Simulation summary

MgPt5Ag2 (100) surface (I4/mmm, #139), 3.9 Å thick by hybrid DFT (HSE06) => work function Φ 4.8 eV
SnS (tin(II) sulfide) (P2_12_12_1, #19) by SevenNet-0 (machine-learned potential) => E_form -0.4 eV atom⁻¹; vs observed: SnS (Pnma): formation enthalpy = -100 kJ/mol (298 K)
NbNiSi (Pnma), (001) surface, 10.5 Å film by vdW-DF-cx (remark: doubtful: it includes the strain energy of another functional's geometry) => surface energy σ 3.2 J m-2
SrRuAgP (100) surface (P4/nmm, #129), 6.0 Å thick by DFT (r2SCAN) => work function Φ 3.7 eV